Simulation summary

## Ga8BiAs7 (gallium bismuth arsenide) (F-43m)
r2SCAN with spin-orbit coupling results
E_inv (r2SCAN, negative for inverted bands): 0.01 eV

## TiAsTe (Immm)
r2SCAN with spin-orbit coupling results
E_inv (r2SCAN, negative for inverted bands): -1.52 eV

## Sn6Te5 (C2/m)
r2SCAN with spin-orbit coupling results
E_inv (r2SCAN, negative for inverted bands): 0.38 eV

## Y-Ni-Ga compound YNiGa (Pnma)
r2SCAN with spin-orbit coupling results
E_inv (r2SCAN, negative for inverted bands): -1.16 eV

## TiP-type ZrAs (P63/mmc)
r2SCAN with spin-orbit coupling results
E_inv (r2SCAN, negative for inverted bands): -2.09 eV

## Ga8SbAs7 (P-42m)
r2SCAN with spin-orbit coupling results
E_inv (r2SCAN, negative for inverted bands): 0.68 eV

## Bi2 Sb2 Se3 (R-3m)
r2SCAN with spin-orbit coupling results
E_inv (r2SCAN, negative for inverted bands): -1.22 eV

## BeSnSb2 (beryllium tin antimonide) (I-42d)
r2SCAN with spin-orbit coupling results
E_inv (r2SCAN, negative for inverted bands): 0.33 eV